PBEsol on r2SCAN+rVV10 geometries run on free-standing TiO₂ in the rutile structure (P42/mnm, (110) slab, thickness = 6 cation layers), 2×1 cell, bare, 1 Al on Ti sites and 1 F on O sites per 38 Å² cell, dopants in the outermost cation layer (remark: the same calculation in r2SCAN+rVV10 missed its lab check) finished: segregation energy from the film's middle (negative if favorable) = -0.113 eV per Al
r2SCAN+rVV10 run on Pca2_1 HfO₂ (001) slab in vacuum (6 cation layers), polar axis along c, 1×2 supercell, positive face with 2 added OH⁻ and negative face with 2 added H⁺, 1 substitutional Al on Hf and 1 substitutional F on O per 52 Å² cell, dopants in the outermost cation plane on the positive side (remark: this method missed its lab check; includes a rearrangement of a face with the dopants in the middle) finished: segregation energy from the film's middle (negative if favorable) = -1.001 eV per Al